{"formula": "HfC", "sg": "Fm-3m", "case": "cadmium impurity atoms dissolved, chemical potentials bounded by the elemental phases or spontaneous vacancy formation, competing compounds not considered", "xc": "optB86b-vdW on r²SCAN geometries", "remark": "the same calculation in r2SCAN missed its lab check", "Q (V_C mechanism, equilibrium, Hf-rich, from the most stable site) [eV]": 3.64, "equilibrium E_a for C-vacancy-assisted diffusion from the ground-state site, C-rich [eV]": 5.81}
{"formula": "ZrC", "sg": "Fm-3m", "case": "dissolved Pt, rich limits set by the pure elements or spontaneous vacancies, ignoring other compounds", "xc": "RPBE on r²SCAN geometries", "remark": "the same calculation in r2SCAN missed its lab check", "Q (V_C mechanism, equilibrium, Zr-rich, from the most stable site) [eV]": 2.92, "equilibrium E_a for C-vacancy-assisted diffusion from the ground-state site, C-rich [eV]": 3.99}